{"compound": "orthorhombic perovskite CdHfO3", "method": "HSE", "theoretical bandgap energy [eV]": 4.04}